First-principles data

Calculations on Sr$_{2}$PtI (strontium platinum iodide) [#11] with PBEsol yield a DOS near E$_{F}$ (about ±0.4 eV) of 0.406 states/eV per atom, an isotropic shear modulus μ (Hill approximation) of 17.31 GPa, a Young's modulus (Voigt–Reuss–Hill average) of 44.31 GPa, a Poisson's ratio (Hill) of 0.280, a longitudinal acoustic velocity (polycrystalline average) of 2.940 km s⁻¹ and a polycrystalline shear wave velocity of 1.625 km s⁻¹. With HSE03, we obtain for intermetallic CrRh$_{2}$Sn [#139] (+1% uniaxial strain along [110]) a DOS near E$_{F}$ (about ±0.4 eV) of 0.379 states/eV per atom, a max. atomic spin moment m$_{s}$ of 3.522 μ_B, a strain energy of 1.196 meV atom⁻¹ and an applied uniaxial stress (σ > 0 for tension) of 2.332 GPa. With rMS-RPBEl, we obtain for Pd$_{2}$InF$_{8}$ (palladium indium fluoride) [#12] (-0.5% uniaxial strain along [010]) a DOS near E$_{F}$ (about ±0.4 eV) of 0.222 states/eV per atom. With HSE06, we obtain for Y2Co2Ga [Immm] a DOS near E$_{F}$ (about ±0.4 eV) of 0.457 states/eV per atom. With WC, we obtain for intermetallic FeCoNi$_{2}$ [#123] a DOS near E$_{F}$ (about ±0.4 eV) of 0.850 states/eV per atom, a spin polarisation of the electronic states near the Fermi level of -41.80 % and a max. atomic spin moment m$_{s}$ of 2.705 μ_B. Calculations on intermetallic MgZrBi [#129] with optPBE-vdW yield a DOS near E$_{F}$ (about ±0.4 eV) of 0.453 states/eV per atom. With optB88-vdW, we obtain for Rh3Co2 [I4/mmm] a DOS near E$_{F}$ (about ±0.4 eV) of 1.555 states/eV per atom, a spin polarisation of the electronic states near the Fermi level of -2.90 % and a max. atomic spin moment m$_{s}$ of 1.281 μ_B. With PBEsol, we obtain for intermetallic HfCu [#67] a DOS near E$_{F}$ (about ±0.4 eV) of 0.522 states/eV per atom. With MS-PBEl, we obtain for Ba$_{3}$SrGa$_{4}$Si$_{4}$ (barium strontium gallium silicide) [#187] a DOS near E$_{F}$ (about ±0.4 eV) of 0.428 states/eV per atom. With optB86b-vdW, we obtain for Ti3Ta3Al2C4 [P-3m1] a DOS near E$_{F}$ (about ±0.4 eV) of 0.313 states/eV per atom. Calculations on intermetallic ScZrIr$_{2}$ [#12] with HSE06 yield a DOS near E$_{F}$ (about ±0.4 eV) of 0.358 states/eV per atom. With HSE06, we obtain for CoGe$_{2}$ (cobalt germanide) [#64] (-0.75% biaxial strain in the (001) plane) a DOS near E$_{F}$ (about ±0.4 eV) of 0.257 states/eV per atom, a strain energy of 1.481 meV atom⁻¹ and an average in-plane normal stress (+ tensile, − compressive) of -2.317 GPa.